{"compound": "wurtzite GaN", "space_group": "P63mc", "system": "Si on N's site", "method": "r²SCAN", "nearest-neighbour Si–N distance, charge state +3 [angstrom]": 1.79, "off-center displacement of Si (charge state +3) [angstrom]": 1.82}
{"compound": "C_i near the nitrided SiO2/4H-SiC(11-20) interface", "system": "0.9 Å into the 4H-SiC from interface 2, bonded to 1 O at charge +2, bonded to 1 N + 3 Si at charge -2", "method": "HSE06", "remark": "one site in one model; not converged with the cell's size; its depth differs with its charge; this method missed its lab check; includes rebonding", "vertical +2-to-+1 level measured from the valence band maximum of 4H-SiC [eV]": 3.11, "relaxation energy after the vertical transition from charge +2 to +1 [eV]": 2.69, "ΔQ (+2/+1) [amu^½ Å]": 20.3}
{"compound": "gas-phase ligand-exchange reaction Ti(CH3CH(CH3)O)4 + Al(CH3)3 → Ti(CH3CH(CH3)O)3(CH3) + Al(CH3CH(CH3)O)(CH3)2", "method": "collision-limit rate theory on PBE0-D3(BJ)//ωB97X-D3(BJ)", "remark": "not checked against measurements; no saddle was found, and the real rate may be far lower; the pair may be trapped as a complex", "decadic logarithm of an upper limit on the reaction rate constant in cm³ per molecule per second at 100 °C in the high-pressure limit": -10.4, "decadic logarithm of an upper limit on the reaction rate constant in cm³ per molecule per second at 200 °C in the high-pressure limit": -10.0, "decadic logarithm of an upper limit on the reaction rate constant in cm³ per molecule per second at 300 °C in the high-pressure limit": -9.8, "decadic logarithm of an upper limit on the reaction rate constant in cm³ per molecule per second at 400 °C in the high-pressure limit": -9.6}
{"compound": "single Sn adatom on clean RuO2(110)", "system": "before reaction with the surface", "method": "GGA-PBEsol", "remark": "the same calculation in r2SCAN+rVV10 missed its lab check; the program warned about an electronic state; the slab's magnetism may be an artefact", "E_bind vs. free atom (> 0 if bound) [eV]": 4.06}
{"compound": "oxygen interstitial near the interface between orthorhombic Hf0.5Zr0.5O2(100) and amorphous SiO2", "system": "0.4 Å into the orthorhombic Hf0.5Zr0.5O2 from interface 1, bonded to 1 Hf + 2 O at charge +2, bonded to 1 Hf + 1 Si + 1 Zr at charge -2", "method": "TASK", "remark": "one site in one model; the defect moves or rebonds away from this site; the same calculation in HSE06 missed its lab check", "position of the 0/-2 level above the valence-band top of orthorhombic Hf0.5Zr0.5O2 [eV]": 1.14}
{"compound": "amorphous InGaZnO4 of low density (5.24 g/cm³)", "system": "O atom (bonded to 2 In and 1 Ga; to 2 In, 1 Ga and 1 Zn without the defect; 3.30 Å from the defect) at an O vacancy with one H 3.9 Å away (charge -1; as H on metal; the missing O was bonded to 2 In and 1 Ga; the metals nearest to the vacant site are In at 1.6 Å, In at 2.0 Å, In at 2.9 Å, In at 3.5 Å and Ga at 3.5 Å)", "method": "HSE06 on r2SCAN geometries", "remark": "such values missed their lab check; a learned potential made the glass; metals trap two of the electrons, and in HSE06 such forms are almost never as stable as charge +1", "¹⁷O quadrupole coupling C_Q (eQV_zz/h) [MHz]": 3.02}
{"compound": "Al(C2H5)2 adsorbed on Al/Ru-terminated RuAl(110)", "method": "r2SCAN+rVV10//rev-vdW-DF2", "remark": "the same calculation in rev-vdW-DF2 missed its lab check; the slab's lower magnetic state isn't used", "energy of formation from Al(s), CH4(g) and H2(g) [eV]": 1.00}
{"compound": "interstitial O near the interface of Al2O3 on cation-terminated In0.5Ga0.5As(001)", "system": "0.7 Å into the In0.5Ga0.5As from interface 2, the lower cation-terminated (001) face of In0.5Ga0.5As against Al2O3, bonded to 1 As + 1 In at charge +2, bonded to 1 Al + 1 Ga + 1 In at charge -2", "method": "HSE06", "remark": "one site in one model; a metastable level; includes a wider rearrangement of the stack; the defect moves or rebonds away from this site; not converged with the cell's size; a charge may be bound only by the small cell; its depth differs with its charge; this method missed its lab check; includes rebonding", "E_T,vert(-1→-2) − E_V(In0.5Ga0.5As) [eV]": 0.81, "relaxation energy after the vertical transition from charge -1 to -2 [eV]": 0.75, "ΔQ (-1/-2) [amu^½ Å]": 5.5}
{"compound": "the gas-phase dissociation YCl2(OtBu) → YCl(OtBu) + Cl", "method": "CCSD(T)//ωB97X-D3(BJ)", "remark": "not checked against measurements", "BDE(0 K) [eV]": 5.30}
{"compound": "orthorhombic Si2Ti", "space_group": "Cmcm", "system": "vacancy-mediated Sc diffusion, Ti-site substitution plus Ti vacancy, a < c < b cell convention", "method": "optB86b-vdW on r2SCAN geometries", "remark": "the same calculation in r2SCAN missed its lab check; an upper bound", "activation energy of diffusion at a fixed vacancy concentration [eV]": 4.93}
{"compound": "amorphous Hf2Si2O5N2", "system": "reaction Si-N + HBr → Si-Br + H-N of one molecule with one Si-N bond, at one 1.75 Å bond picked for a low transition state and as typical, with the attacked Si bonded to 2 O and 2 N, and the leaving N to 3 Si at angles of 110° and 120° to the bond, with the molecule beside it, before it reacts", "method": "r2SCAN+rVV10", "remark": "a learned potential made the glass; other bonds change too", "net charge on the attacked Si by Bader partitioning [e]": 3.15, "partial charge (Bader) on the leaving N [e]": -2.30, "net atomic charge of the molecule's Br from Bader analysis [e]": -0.08, "Bader effective charge of the H atom that undergoes transfer [e]": 0.14}
{"compound": "Cu at the Σ19 (331)[1-10] symmetric tilt grain boundary in fcc Al", "system": "one solute atom per 0.87 nm²", "method": "GGA-PBEsol", "remark": "the same calculation in r2SCAN missed its lab check", "segregation energy at the most stable site, relative to a substitutional site in bulk Al (negative = favorable segregation) [eV]": -0.40}
{"compound": "gaseous ScCl2(OSiMe3)", "system": "name: dichloro(trimethylsiloxo)scandium", "method": "CCSD(T)//ωB97X-D3(BJ)", "remark": "not checked against measurements", "IE_v [eV]": 10.58, "adiabatic ionisation energy [eV]": 9.43, "E(neutral) − E(anion) with both at the neutral equilibrium geometry [eV]": 1.03, "adiabatic electron affinity E_ea [eV]": 1.31, "anion VDE [eV]": 1.64}
{"compound": "a-InGaZnO (In:Ga:Zn = 2:1:1)", "system": "In atom (bonded to 5 O; 3.80 Å from the defect) at an O vacancy holding one H (charge -1; as H on metal; the missing O was bonded to 2 In and 1 Ga; nearest metals In at 2.0 Å, In at 2.1 Å, Ga at 2.1 Å, Zn at 2.7 Å and Zn at 3.2 Å)", "method": "r²SCAN", "remark": "not checked against measurements; a learned potential made the glass; it may ionize in a larger cell; metals trap two of the electrons, and in HSE06 such forms are almost never as stable as charge +1; without the cell's charged background, about 0.2 eV higher per unit of positive charge; with the core hole its sign may differ", "initial-state indium 1s core-electron binding energy minus its mean value in the film without defects [eV]": 0.36, "defect-induced initial-state shift in the In 1s binding energy of the same atom [eV]": 0.26}
{"compound": "PtAl2", "space_group": "Fm-3m", "system": "Rh on Al's site, rich limits set by the pure elements or spontaneous vacancies, ignoring other compounds", "method": "r²SCAN", "remark": "not checked against measurements", "solution energy of Rh under Pt-rich conditions, relative to bulk Rh [eV]": -0.13, "solution energy of Rh under Al-rich conditions, relative to bulk Rh [eV]": 1.32}
{"compound": "hydrogenated amorphous silicon carbonitride (SiCN:H) with 21% H (modelled as Si46N32C26H28)", "system": "reaction Si-N + H2 → Si-H + H-N of one molecule with one Si-N bond, at one 1.79 Å bond picked as typical, with the attacked Si bonded to 4 N, and the leaving N to 3 Si at angles of 115° and 124° to the bond", "method": "r2SCAN+rVV10", "remark": "this method missed its lab check on reaction energies; the glass is a bond-switching model; this glass's gap and easiest reactions may be those of defects", "change in Gibbs free energy on reaction at 1 bar per gaseous species and 25 °C [eV]": 2.07, "change in Gibbs free energy on reaction at 1 bar per gaseous species and 400 °C [eV]": 2.57, "change in Gibbs free energy on reaction at 1 bar per gaseous species and 900 °C [eV]": 3.25}
{"compound": "α-Al2O3", "space_group": "R-3c", "system": "Mg on Al's site next to Zn on Al's site, charge +1, spin 3/2, about C1 symmetry", "method": "r2SCAN on HSE06 geometries", "total spin population on the Al atoms [electrons]": -0.05, "total spin population on the Mg atoms [electrons]": 0.00, "total spin population on the O atoms [electrons]": 2.87, "total spin population on the Zn atoms [electrons]": 0.18}
{"compound": "wurtzite BeO", "space_group": "P63mc", "system": "F on O's site next to a vacancy of O, charge -1, atom: O with 3 Be at 1.57 to 1.58 Å, 2.6 Å from the defect", "method": "r2SCAN ΔSCF", "remark": "such values missed their lab check", "O 1s core-level shift (CLS) referenced to the ideal bulk crystal [eV]": -1.70, "initial-state component of the oxygen 1s XPS chemical shift, referenced to the defect-free host [eV]": -1.68, "core-hole screening component of the oxygen 1s XPS chemical shift vs. the defect-free crystal [eV]": -0.02}
{"compound": "SiO2(101) (α-cristobalite, OSiMe3: 2.4 nm⁻², OH: 2.4 nm⁻²)", "system": "N atom (in a molecule with no bond to the surface; bonded to 2 C and Sn; accepting an H bond from O) of intact adsorbed Sn(NMe2)4, coverage = 0.61/nm2", "method": "r2SCAN on r2SCAN+rVV10 geometries", "remark": "one of several forms of this termination; at best metastable, as a reacted form is lower", "ground-state Bader charge of N [e]": -1.25, "Bader atomic charge q(N) in the core-hole final state, hole charge counted [e]": -1.19, "Bader electrons gained by the adsorbate upon core-hole creation (overestimates the charge transfer)": 0.11}
{"compound": "amorphous In-Ga oxide (In:Ga = 2:1)", "system": "O atom (bonded to 1 In and 2 Ga; 3.23 Å from the defect) at an O vacancy holding two H (charge +2; as one H on metal and a hydroxyl; the missing O was bonded to 2 In and 2 Ga; nearest metals Ga at 1.8 Å, Ga at 1.9 Å, In at 2.7 Å, In at 3.2 Å and Ga at 3.5 Å)", "method": "HSE06 on r2SCAN geometries", "remark": "such values missed their lab check; a learned potential made the glass; includes a lasting rearrangement of the glass", "¹⁷O quadrupole coupling C_Q (eQV_zz/h) [MHz]": 4.45}
{"compound": "a single Ir adatom at a close-packed step of V(110)", "method": "transition-state theory on RPBE with PBEsol's prefactor", "remark": "the same calculation in r2SCAN+rVV10 missed its lab check on barriers", "step-down hop rate per path at 25 °C [s⁻¹]": 1.1e-16, "step-down hop rate per path at 100 °C [s⁻¹]": 4.8e-11, "step-down hop rate per path at 250 °C [s⁻¹]": 0.00013, "step-down hop rate per path at 400 °C [s⁻¹]": 0.49}
{"compound": "baddeleyite-type HfO2", "system": "Si-vacancy pair (Si_Hf–V_O), O site type: 3 × Hf at mean 2.08 Å, spin polarization 1 μB at q = +1 and 0 μB at q = 0, metastable minimum used for q = +1", "method": "HSE06", "remark": "one charge is never the lowest (negative U); such energies were too low in their lab check", "photon energy of vertical emission on electron capture at charge +1, if radiative [eV]": 0.83, "Franck-Condon photoionization energy for electron release from charge 0 [eV]": 3.83}
{"compound": "Ge(110) surface with its remaining dangling bonds terminated by H", "system": "reaction SnH3* + H* → SnH2* + H2(g) (elimination from an adsorbed fragment; the group's H leaves with the other site's H) at two bonded surface atoms (Ge-SnH3 and Ge-H), 1.36 nm² surface cell", "method": "HSE06-D3(BJ)//r2SCAN+rVV10 with a ωB97M-V cluster correction", "remark": "not checked against measurements", "energy of reaction to the separated products [eV]": 1.40, "ΔE(ads. products), pre-desorption reaction energy [eV]": 1.31, "E_des (product) [eV]": 0.09}
{"compound": "amorphous In-Zn oxide (In:Zn = 5:1)", "system": "O atom (bonded to 3 In; 2.64 Å from the defect) at interstitial H (charge -1; as H on metal; nearest metals In at 1.8 Å, In at 1.9 Å, In at 3.0 Å, In at 3.5 Å and Zn at 3.6 Å)", "method": "HSE06 on r2SCAN geometries", "remark": "such values missed their lab check; a learned potential made the glass; usually not the lowest form at this charge", "¹⁷O quadrupole coupling C_Q (eQV_zz/h) [MHz]": 5.28}